- intermetallic Ca3Pb in Pm-3m, No. 221: GGA-PBEsol a 4.992 Å, theoretical density 4.369 g/cm3, mean nearest-neighbour (NN) spacing 3.530 Å, smallest first-neighbour distance of lead 3.530 Å, longest Pb–X distance (X = first-shell neighbor) 3.530 Å
- PbSnO2 (lead tin oxide) in P4/nmm, No. 129, -1.6% equibiaxial strain in (001): PET-OMAD-S+D3(BJ) (machine-learned potential) lowest ω_opt(Γ) (< 0 if imaginary) 46.39 cm^-1
- fluorite magnesium fluoride in Fm-3m, No. 225: GGA-PBEsol calculated minimum direct band gap 6.673 eV [observed: MgF2 (P42/mnm): optical gap 11.8 eV (single crystal)]
- InGaSe2 in R3m: PBE+D3(BJ) a 3.896 Å, c 24.38 Å, theoretical density 5.323 g/cm3, mean nearest-neighbour (NN) spacing 2.571 Å, smallest first-neighbour distance of indium 2.623 Å, longest In–X distance (X = first-shell neighbor) 2.632 Å
- intermetallic PtNiCu2Al4 in Pmm2, No. 25, shear strain of +4.5% between the [001] and [010] directions: PET-OMat-S (machine-learned potential) strain energy 2.190 meV/atom, shearing stress 1.202 GPa
- In2GaP3 (indium gallium phosphide) in Imm2, No. 44: GW (G0W0 from PBE) calculated minimum direct band gap 1.546 eV
- intermetallic LiMg2Zn in Fm-3m, No. 225: GGA-PBE D(E) averaged from about 0.2 eV below to about 0.2 eV above E_F 0.262 states/eV per atom, Fermi velocity averaged over the Fermi surface 10.77 10⁵ m/s, free-carrier plasma energy averaged over all directions 6.760 eV, mean ρ_0 × λ over crystal directions 12.07 10⁻¹⁶ Ω m²
- K2SbNbO6 in Pm, No. 6: GGA-PBEsol (remark: doubtful: it relaxed to a cell whose proportions differ from the given one's by over 8%) hole effective mass (harmonic mean over directions) 1.210 m_e, isotropic shear modulus μ (Hill approximation) 101.0 GPa, Hill-averaged Young's modulus 248.3 GPa, Voigt-Reuss-Hill Poisson ratio ν_VRH 0.229, longitudinal sound velocity v_l (polycrystalline) 7.507 km s⁻¹
- LaAgTi2O6 (lanthanum silver titanium oxide) in P4/mmm, No. 123, +3.6% (001) biaxial strain, out-of-plane dimension fixed: GGA-PBE average in-plane stress (tensile positive) 11.98 GPa
- Ge4SSe2Te in Pm: rev-vdW-DF2 volume 24.1 Å³/atom
- CdMnS2 (cadmium manganese sulfide) in Cm, No. 8: AM05 ΔE_f -0.50 eV/atom
- ordered In0.5Al0.5P0.25Sb0.25As0.5 in C2, No. 5, keeping the In2Ga2PSbAs2 lattice: PBEsol+D3(BJ) calculated E_gap 0.44 eV
- PbGe7 (lead germanide) in P3m1, No. 156: PET-MAD-S 1.6 (machine-learned potential) lowest ω_opt(Γ) (< 0 if imaginary) 33.93 cm^-1
- SnPbGeSi in Pmm2, +3% biaxial strain in the (001) plane: GGA-PBEsol volume 30.0 Å³/atom
- Sn3Pb5Si4 (tin lead silicide) in P3m1, No. 156: PET-MAD-S 1.6 (machine-learned potential) (remark: doubtful: it relaxed to a cell whose proportions differ from the given one's by over 8%) ΔE_f 0.33 eV/atom
- ordered In0.5Al0.5GaO3 in Cm, No. 8, ε = +3.6% along [100], all other strain components zero: LDA calculated minimum direct band gap 1.794 eV